Calculated properties

Task: estimate the PBEsol result for a slab cut parallel to the (100) plane of Ta2WMo6 (~12 Å thick, indexed on the ordered crystal's axes, outermost Mo replaced by Nb).
Answer: electronic density of states near the Fermi level (within about 0.2 eV) 0.619 states/eV per atom

Q: What does LDA give for a (111)-oriented Ca2Rh6B surface (Fm-3m, No. 225) (thickness t = 14.0 Å)?
A: The electronic density of states near the Fermi level (within about 0.2 eV) is 0.800 states/eV per atom.

Task: estimate the HSE06 result for a (001)-oriented Ti3Cu2Al4 surface (C2/m, No. 12) (thickness t = 13.5 Å).
Answer: electronic density of states near the Fermi level (within about 0.2 eV) 0.348 states/eV per atom

Task: estimate the WC result for C54 TiGe2 (Fddd).
Answer: electronic density of states near the Fermi level (within about 0.2 eV) 0.369 states/eV per atom

Task: estimate the r2SCAN result for a (100)-oriented Hf2TiN3 surface (P21/m, No. 11) (thickness t = 10.8 Å).
Answer: electronic density of states near the Fermi level (within about 0.2 eV) 0.393 states/eV per atom

Q: What does r2SCAN give for a (10-11)-oriented Cu7In6 surface (R-3m, No. 166) (thickness t = 4.4 Å)?
A: The electronic density of states near the Fermi level (within about 0.2 eV) is 0.467 states/eV per atom.

Task: estimate the HSE06 result for a (010) film of TiV6Mo5 (about 13 Å thick ({110} on the underlying cubic axes), with W for the outermost V).
Answer: electronic density of states near the Fermi level (within about 0.2 eV) 0.723 states/eV per atom

Task: estimate the MS-PBEl result for a slab cut parallel to the (010) plane of SrLa5Ag6 (t_film ≈ 8 Å, surface ∥ parent {110}_cubic) (remark: doubtful).
Answer: electronic density of states near the Fermi level (within about 0.2 eV) 1.002 states/eV per atom

Q: What does PBEsol give for a (110)-oriented MgNb2Rh3 surface (P4/mmm, No. 123) (thickness t = 8.3 Å)?
A: The electronic density of states near the Fermi level (within about 0.2 eV) is 0.826 states/eV per atom.

Q: What does HISS give for the (001) surface of Co2SnGe (P21/c) (5.4 Å film)?
A: The electronic density of states near the Fermi level (within about 0.2 eV) is 0.184 states/eV per atom, the spin polarization ratio near the Fermi energy is 60.64 % and the maximum atom-resolved spin moment is 1.985 μ_B.

Task: estimate the EV93 result for the (100) surface of PdCu5 (Cmmm) (3.7 Å film).
Answer: electronic density of states near the Fermi level (within about 0.2 eV) 0.321 states/eV per atom

Q: What does PBEsol give for a (001)-oriented Rb2CoF4 surface (I4/mmm, No. 139) (thickness t = 13.7 Å)?
A: The electronic density of states near the Fermi level (within about 0.2 eV) is 0.755 states/eV per atom, the spin polarization ratio near the Fermi energy is -100 % and the maximum atom-resolved spin moment is 2.613 μ_B.

Q: What does PBEsol give for MgYSc2Zn4 (R-3m, No. 166)?
A: The electronic density of states near the Fermi level (within about 0.2 eV) is 0.703 states/eV per atom.

Task: estimate the r2SCAN result for a (101)-oriented Zr4AlAs surface (P4/mcc, No. 124) (thickness t = 8.4 Å).
Answer: electronic density of states near the Fermi level (within about 0.2 eV) 0.806 states/eV per atom

Task: estimate the GAM result for a (11-20)-oriented ScAgGa surface (P63/mmc, No. 194) (thickness t = 6.7 Å).
Answer: electronic density of states near the Fermi level (within about 0.2 eV) 1.071 states/eV per atom

Task: estimate the PBEsol result for the (110) surface of Hf3Co2Cu (P4/mmm) (4.4 Å film).
Answer: electronic density of states near the Fermi level (within about 0.2 eV) 0.904 states/eV per atom

Task: estimate the r²SCAN-L result for a (110) film of Co2ZnSi (about 11 Å thick (on the ordered crystal's own axes)).
Answer: electronic density of states near the Fermi level (within about 0.2 eV) 0.716 states/eV per atom

Task: estimate the PBEsol result for a slab cut parallel to the (100) plane of YAuCuSi2 (ca. 10 Å thick).
Answer: electronic density of states near the Fermi level (within about 0.2 eV) 0.403 states/eV per atom

Task: estimate the LDA result for a (100)-oriented Mg3Ge2 surface (P43212, No. 96) (thickness t = 10.6 Å).
Answer: electronic density of states near the Fermi level (within about 0.2 eV) 0.317 states/eV per atom

Task: estimate the HSE06 result for a (110)-oriented Mg3ScNi4 surface (P4/mmm, No. 123) (thickness t = 6.5 Å).
Answer: electronic density of states near the Fermi level (within about 0.2 eV) 0.380 states/eV per atom

Task: estimate the PBEsol result for a (110)-oriented TiTaWAl surface (F-43m, No. 216) (thickness t = 9.0 Å).
Answer: electronic density of states near the Fermi level (within about 0.2 eV) 0.637 states/eV per atom

Q: What does r2SCAN give for a (001)-oriented V3WCr surface (C2/m, No. 12) (thickness t = 11.7 Å)?
A: The electronic density of states near the Fermi level (within about 0.2 eV) is 0.934 states/eV per atom.

Task: estimate the HISS+SOC result for a slab cut parallel to the (101) plane of Sc2O (~12 Å thick, outermost Sc replaced by La).
Answer: electronic density of states near the Fermi level (within about 0.2 eV) 0.504 states/eV per atom

Q: What does PBEsol give for a (110)-oriented Zr4PtAg surface (P4/mmm, No. 123) (thickness t = 9.4 Å)?
A: The electronic density of states near the Fermi level (within about 0.2 eV) is 1.127 states/eV per atom.